Simulation summary

Formula  Space group  System  Method  Remark  E_surf [J m-2]
Hf2NiGe2  C2/m  (010) surface, 5.9 Å film  HSE06 hybrid DFT  doubtful: it includes the strain energy of another functional's geometry  2.3
Cd2Hg2ZnS5  Cm  (010) surface, 4.1 Å film  optB88-vdW  doubtful: it includes the strain energy of another functional's geometry  0.4
C2 Hf1 Ta2  Immm  (010) face, 6.5 Å film  WC  doubtful: it includes the strain energy of another functional's geometry  2.6
MgNi2In4  R-3m  (11-20) surface, 10.7 Å film  WC  doubtful: it includes the strain energy of another functional's geometry  1.0
Hf2NiCu3Ga2  P3m1  (11-20) surface, 10.3 Å film  HSEsol  doubtful: it includes the strain energy of another functional's geometry  2.2
Ta2Rh3  Fdd2  (010) surface, 6.6 Å film  PET-OMat-S (machine-learned potential)  -  2.5
ordered Mg₀.₅Hg₀.₂₅Zn₀.₂₅S  P3m1  (11-20) face, 6.0 Å film  r2SCAN meta-GGA  -  0.5
Pd1 Ta1 Zn2  P4/mmm  (110) face, 4.1 Å film  HSE06 hybrid DFT  doubtful: it includes the strain energy of another functional's geometry  1.6
Cu2 Ni1 Rh1  I-4m2  (100) face, 5.5 Å film  PET-OMat-S (machine-learned potential)  -  1.9
Sn1 V2  I4/mmm  (110) face, 6.9 Å film  DFT-LDA  doubtful: it includes the strain energy of another functional's geometry  1.8
Ge2 La2 Pd1  C2/m  (010) face, 4.4 Å film  DFT (PBEsol)  -  1.2
Ni1 Pd2  I4/mmm  (100) face, 6.8 Å film  SevenNet-0 (machine-learned potential)  -  1.6
Cu2 Sn3  P6₃/mmc  (0001) face, 6.3 Å film  HSE06 hybrid DFT  doubtful: it includes the strain energy of another functional's geometry  0.8
Ge2 La1 Pt1  Cmcm  (001) face, 4.4 Å film  HSE06 hybrid DFT  doubtful: it includes the strain energy of another functional's geometry  1.1
Ni2AgCu5  Pmm2  (110) surface, 4.2 Å film  DFT (PBEsol)  -  1.6
ordered In₀.₂Ga₀.₈As₀.₈Sb₀.₂  Imm2  (010) face, 8.3 Å film  PET-OMAD-S (machine-learned potential)  -  0.6
P1 Rh1 Ti1  P-62m  (10-10) face, 16.2 Å film  r2SCAN meta-GGA  doubtful: it includes the strain energy of another functional's geometry  2.4
Ba2 Ge1 Ni1  R3m  (11-20) face, 6.4 Å film  HSE06 hybrid DFT  doubtful: it includes the strain energy of another functional's geometry  0.5
In2AlF6  C2/m  (010) surface, 10.8 Å film  r2SCAN meta-GGA  -  0.3
Nb1 O4 Ru1  P-42₁m  (001) face, 11.5 Å film  DFT (PBEsol)  -  1.9
Al12 Ti1  Im-3  (001) face, 3.8 Å film  DFT (PBEsol)  -  1.3
Co1 P2 Ru1  P2₁/m  (001) face, 17.3 Å film  HSE06 hybrid DFT  doubtful: it includes the strain energy of another functional's geometry  1.8
N2 O1 Ti6  P-31m  (10-10) face, 17.8 Å film  r2SCAN meta-GGA  -  2.8
Ge2 Ni3  R-3m  (0001) face, 6.1 Å film  r2SCAN meta-GGA  -  1.4